With r²SCAN+rVV10, we obtain for the reaction AsH3(g) → AsH2* + H* (dissociative adsorption; AsH2 goes to the In atom and H to the P atom) at the two atoms of one dimer (bare In and bare P) on bare InP (001) slab with a mixed-dimer 2×4 reconstruction (cell cross-section 2.77 nm² parallel to the surface) a Bader charge of reacting In (TS) of 0.46 e, a Bader charge of reacting P (TS) of -0.80 e, a Bader charge of reacting As (TS) of 0.32 e and a Bader charge of reacting H (TS) of 0.02 e.
Calculations on the etch step CH3Cl(g) → CH3 (on 1 O) + Cl (on 2 In) (CH3Cl breaking its C-Cl bond) on clean bixbyite In2O3(111) surface (computational cell spanning 1.78 nm² in the surface plane) with r²SCAN+rVV10 (remark: charges from the smooth valence density) yield a QTAIM charge of the reacting In atom in the transition state of 1.90 e, a QTAIM charge of the reacting O atom in the transition state of -1.17 e, a QTAIM charge of the reacting C atom in the transition state of -0.10 e and a QTAIM charge of the reacting Cl atom in the transition state of -0.54 e.
Calculations on the etch step CH3F(g) → CH3 (on 1 O) + F (on 1 In and 1 Zn) (CH3F breaking its C-F bond) on pristine amorphous InGaZnO4 surface (simulation cell with a 1.16 nm² cross-section parallel to the surface) with r²SCAN+rVV10 (remark: one patch of a glass that a learned potential made) yield a q_Bader(In, reacting atom) at the TS of 1.89 e, a q_Bader(O, reacting atom) at the TS of -1.22 e, a q_Bader(C, reacting atom) at the TS of 0.18 e and a q_Bader(F, reacting atom) at the TS of -0.71 e.
Calculations on the reaction NH2* + H* → NH3(g) (recombinative desorption) at an adatom and the nearest rest atom (N-H and In-NH2) on otherwise H-covered InN(0001)-2×2 with N adatoms (1.30 nm² cell) with r²SCAN+rVV10 yield a Bader charge of reacting In (TS) of 1.56 e and a Bader charge of reacting H (TS) of 0.47 e.